Computed values

[PBEsol] Ru3Ir (Imm2): mean distance from Ir to its 12 nearest neighbours = 2.673 Å